DFT results

rhombohedral aluminum monofluoride [R-3, No. 148] by r²SCAN → density ρ 2.94 g cm⁻³, energy above the lowest-energy combination of other phases 70 meV atom⁻¹, cohesive energy per atom 4.75 eV/atom, Fermi-level density of states 0.14 per eV per atom
orthorhombic Cu3SrO4 [Cmmm, No. 65] by r2SCAN+U → largest atom-resolved magnetic moment 0.63 μ_B, saturation magnetization 0.00 T
tetragonal AlFe4 [I4/m, No. 87] by r²SCAN → theoretical E_gap 0.00 eV
orthorhombic Fe10NiO16 [C222_1, No. 20] by r2SCAN+U → density ρ 4.96 g cm⁻³, energy above the lowest-energy combination of other phases 16 meV atom⁻¹